chalcopyrite zinc silicon diphosphide (I-42d)
functional: r2SCAN meta-GGA
high-frequency dielectric constant ε∞ (r2SCAN): 9.47
experiment: electronic permittivity = 9.4 (in the basal plane)

Br1 I7 Ta2 (Cm)
functional: r2SCAN meta-GGA
high-frequency dielectric constant ε∞ (r2SCAN): 6.66

Cs2 Ni1 Sb2 (Cmcm)
functional: r2SCAN meta-GGA
high-frequency dielectric constant ε∞ (r2SCAN): 8.31

Ba2 Cl6 Ra1 (Immm)
functional: r2SCAN meta-GGA
high-frequency dielectric constant ε∞ (r2SCAN): 2.76

Br6 In1 Li3 (C2/m)
functional: r2SCAN meta-GGA
high-frequency dielectric constant ε∞ (r2SCAN): 3.61

LiCuS (P4/nmm)
functional: r2SCAN meta-GGA
high-frequency dielectric constant ε∞ (r2SCAN): 6.58

anti-CdCl2-type dicesium oxide
functional: r2SCAN meta-GGA
high-frequency dielectric constant ε∞ (r2SCAN): 4.04

H2 O12 S3 Sr2 (P-1)
functional: r2SCAN meta-GGA
high-frequency dielectric constant ε∞ (r2SCAN): 2.52

La2BeSi3O10 (P32)
functional: r2SCAN meta-GGA
high-frequency dielectric constant ε∞ (r2SCAN): 3.21

S3 Te1 Zn4 (I-42m)
functional: r2SCAN meta-GGA
high-frequency dielectric constant ε∞ (r2SCAN): 6.10

Mo2 Na1 O4 (P-1)
functional: r2SCAN meta-GGA
high-frequency dielectric constant ε∞ (r2SCAN): 10.11

zinc-blende cadmium monosulfide
functional: r2SCAN meta-GGA
high-frequency dielectric constant ε∞ (r2SCAN): 5.48
experiment: electronic permittivity = 5.27 (zincblende)

aluminium metaphosphate (AlP3O9) (P21/c)
functional: r2SCAN meta-GGA
high-frequency dielectric constant ε∞ (r2SCAN): 2.05

Lu1 O6 Pb1 Sr1 Ta1 (R3)
functional: r2SCAN meta-GGA
high-frequency dielectric constant ε∞ (r2SCAN): 4.93

Be3 Cl5 H1 (Cc)
functional: r2SCAN meta-GGA
high-frequency dielectric constant ε∞ (r2SCAN): 2.41

H1 Mg1 O4 P1 (P21)
functional: r2SCAN meta-GGA
high-frequency dielectric constant ε∞ (r2SCAN): 2.56

tetragonal LiYO2
functional: r2SCAN meta-GGA
high-frequency dielectric constant ε∞ (r2SCAN): 3.53

O6 Pb1 Sr1 Ta1 Tl1 (R3)
functional: r2SCAN meta-GGA
high-frequency dielectric constant ε∞ (r2SCAN): 5.70

Cu3 O2 Rb1 (C2/c)
functional: r2SCAN meta-GGA
high-frequency dielectric constant ε∞ (r2SCAN): 4.17

Cu2HgI4 (I-42m)
functional: r2SCAN meta-GGA
high-frequency dielectric constant ε∞ (r2SCAN): 6.55

Cs1 La1 S2 (R-3m)
functional: r2SCAN meta-GGA
high-frequency dielectric constant ε∞ (r2SCAN): 4.44

F11 K1 Sb2 (P-1)
functional: r2SCAN meta-GGA
high-frequency dielectric constant ε∞ (r2SCAN): 2.06

Cs2CuAuO2 (Imm2)
functional: r2SCAN meta-GGA
high-frequency dielectric constant ε∞ (r2SCAN): 3.97

potassium hexafluoroarsenate(V) (KAsF6) (R-3)
functional: r2SCAN meta-GGA
high-frequency dielectric constant ε∞ (r2SCAN): 1.97

Ca1 N2 Ti1 (P4/nmm)
functional: r2SCAN meta-GGA
high-frequency dielectric constant ε∞ (r2SCAN): 7.35

F6 Hg1 Nb1 Rb1 (F-43m)
functional: r2SCAN meta-GGA
high-frequency dielectric constant ε∞ (r2SCAN): 2.12

orthorhombic LaYO3 (Pnma)
functional: r2SCAN meta-GGA
high-frequency dielectric constant ε∞ (r2SCAN): 4.25

rubidium hexafluoroplumbate(IV) (Rb2PbF6) (P-3m1)
functional: r2SCAN meta-GGA
high-frequency dielectric constant ε∞ (r2SCAN): 2.29

Cs3RbAl4Cl16 (P-4)
functional: r2SCAN meta-GGA
high-frequency dielectric constant ε∞ (r2SCAN): 2.32

PbZrF6 (Cmme)
functional: r2SCAN meta-GGA
high-frequency dielectric constant ε∞ (r2SCAN): 2.89

ZnSnP2 (R3m)
functional: r2SCAN meta-GGA
high-frequency dielectric constant ε∞ (r2SCAN): 12.68
experiment: ZnSnP2 (disordered zincblende, F-43m): electronic permittivity = 8.3 (300 K)

Mg(SO3F)2·2H2O (P21/c)
functional: r2SCAN meta-GGA
high-frequency dielectric constant ε∞ (r2SCAN): 2.10